α-cristobalite SiO2(101) surface with 4.9 single silanol groups per nm², C atom (bonded to 3 H and C; one of 2 alike) of intact adsorbed AlMe2(OiPr), adsorbed at an areal density of 0.61/nm² / HSE06 ΔSCF on r²SCAN+rVV10 geometries (remark: its lab check passed, but had no case like this) / core-level C 1s binding energy (from the vacuum level of the adsorbate-free surface, calibrated to one measured line): 290.06 eV